formula; system; theory; remark; segregation energy at the most favorable site relative to the corresponding bulk CoSi2 site, negative if segregating [eV]
Cu on the Si site at the Σ11 (113)[1-10] symmetric tilt grain boundary of fluorite-structured CoSi2; areal solute density 1.07 atoms/nm²; r2SCAN meta-GGA; not checked against measurements; -1.27